formula	system	functional	remark	shortest bond length Ir-Ir [Å]	longest bond length Ir-Ir [Å]	bond length Ir-N (to the adsorbate) [Å]	bond length Ir-Ta (to the adsorbate) [Å]
pristine Ir(111)	surface Ir atom (bonded to 9 Ir, and to N and Ta of the adsorbate; 0.2 Å above the adsorbate-free surface's top heavy atom) beside intact adsorbed Ta(NMe2)5, at a coverage of 0.98/nm²	r²SCAN+rVV10	partly dissociated, with a bond stretched by over 18%	2.70	2.84	2.14	2.86